GGA-PBE predicts that an orthorhombic PZT 50/50(010) slab (Amm2) (thickness t = 4.0 Å) has a mean nearest-neighbor separation of 1.984 Å, a height difference between the highest and lowest nuclei in the film of 3.619 Å and a smallest interatomic separation of 1.765 Å.
GGA-PBE gives C substituting for N in Zr3N2 (R-3c) (1 in 12) (remark: doubtful: it includes the strain energy of another functional's geometry) a substitution energy of 1.90 eV.